Simulation summary

Q: What does r2SCAN give for Ru2Rh6Pt (space group C2/m)?
A: The average atomic basin volume of ruthenium from Bader analysis is 13.4 Å3, the average atomic basin volume of rhodium from Bader analysis is 13.7 Å3 and the average atomic basin volume of platinum from Bader analysis is 15.6 Å3.

Q: What does r2SCAN+rVV10 shifted to the HSE06 gap give for BaAg₂SiTeS₃ (space group No. 1)?
A: The computed absorption threshold measured from the band-gap energy is 0.94 eV, the direct absorption edge (α = 10 μm⁻¹) is 3.23 eV, the linear absorption coefficient (direct transitions, 589 nm) is 0.15 per μm and the maximum theoretical PV efficiency for a 0.5-micrometer-thick absorber (direct absorption only) is 9.0 %.

Task: estimate the r2SCAN result for Y₃Rh₇As₄ (yttrium rhodium arsenide) (space group No. 12).
Answer: reflectivity at 450 nm 47 %, reflectivity at 550 nm 51 %, reflectivity at 633 nm 54 % and reflectivity at 650 nm 54 %

Task: estimate the r2SCAN result for Mg₉In₂Ga intermetallic (space group No. 123).
Answer: reflectivity at 450 nm 82 %, reflectivity at 550 nm 80 %, reflectivity at 633 nm 84 % and reflectivity at 650 nm 84 %

Q: What does r2SCAN give for Nb₁₄WSb (niobium tungsten antimonide) (space group No. 65)?
A: The 5p orbital population per Sb atom (occupied states) is 3.4 and the occupied Sb 5p band center relative to the Fermi level is -4.45 eV.

Q: What does r2SCAN give for BiGaSbO₆ (space group No. 163)?
A: The absorption cross section per unit volume of a small sphere in water from 400 to 700 nm is 14 μm²/μm³ and the absorption cross section per unit volume of a small sphere in water from 700 to 1350 nm is 10 μm²/μm³.

Q: What does r2SCAN+rVV10 give for C13H9N3O5 (space group P21)?
A: The mean Bader effective charge Q_B of C is 0.18 e, the mean Bader effective charge Q_B of H is 0.16 e, the mean Bader effective charge Q_B of O is -0.64 e and the mean Bader effective charge Q_B of N is -0.20 e.

Task: estimate the r2SCAN+U result for Cu2CoFe3(PO4)6 (space group R3).
Answer: hole effective mass in the ab plane 2.1 m_0 and m_h* along c 19 m_0